Computed values

gaseous NbMe4⁻ (anion of: tetramethylniobium) was studied in ωB97M-V//ωB97X-D3(BJ), where its spin multiplicity of the ground state equals 3.
gaseous WH2F (name: fluorodihydridotungsten) was studied in ωB97M-V//ωB97X-D3(BJ), where its spin multiplicity of the ground state equals 4.